Computed values

Task: estimate the GGA-PBEsol result for LaCo2Al9(20-21) (space group P6/mmm) (no spin).
Answer: surface energy 1.34 J/m²

Task: estimate the r²SCAN result for NaY5W12O32 (space group P2/m).
Answer: formation energy -2.52 eV per atom

Task: estimate the r2SCAN+rVV10 result for BiNb2S4(001) (space group C2/m).
Answer: work function 6.09 eV

Q: What does r²SCAN give for Cu3S2 (space group Ia-3)?
A: The formation energy is -0.25 eV per atom.